| Crystal | Symmetry | Case | Method | Work function Φ [eV] |
|---|---|---|---|---|
| (110)-oriented V3Sn surface | No. 223 | 2 V termination above V | DFT-r2SCAN | 3.89 |